First-principles data

Calculations on TiNi5 in F-43m with MACE-MPA-0 (machine-learned potential) yield a shear modulus (Hill average) of 87.62 GPa, a Young's modulus (Hill average) of 228.3 GPa, an elastic constant C11 of 289.3 GPa, an elastic constant C12 of 144.8 GPa, an elastic constant C44 of 99.67 GPa and a Poisson's ratio (Hill average) of 0.303.